Calculated properties

## BiHgOS (#5)
hybrid DFT (HSE06) results
computed minimum vertical gap between the valence and conduction bands: 2.53 eV
computed SOC-corrected band gap: 2.28 eV
computed SOC-corrected minimum direct gap: 2.46 eV